{"compound": "Fr2Tl2I3Br", "space_group": "Pm", "method": "GGA-PBEsol", "mean high-frequency relative permittivity": 4.025, "mean long-wavelength refractive index": 2.006}
{"compound": "PbGe2Te3", "space_group": "Cm", "system": "+1% isotropic strain within the (001) plane", "method": "r²SCAN", "remark": "doubtful", "mean high-frequency relative permittivity": 21.34, "mean long-wavelength refractive index": 4.620}
{"compound": "Cs2SeF2BrCl3", "space_group": "Fmm2", "method": "r²SCAN+D3(BJ)-ATM", "mean high-frequency relative permittivity": 3.078, "mean long-wavelength refractive index": 1.754}
{"compound": "BaTiP2S8", "space_group": "P-3", "system": "+3% isotropic strain within the (0001) plane", "method": "r²SCAN", "remark": "doubtful", "mean high-frequency relative permittivity": 8.671, "mean long-wavelength refractive index": 2.945}